Simulation summary

At the r2SCAN meta-GGA level, PtCo2FeMn4 (P4/nmm) shows a maximum local magnetic moment of 3.97 Bohr magnetons, a μ_0M_s of 0.00 T, a magnitude of the spin polarisation P at the Fermi energy of 0.0 % and an energy gain of the FM state over the most stable alternative spin configuration of -125 meV per magnetic atom.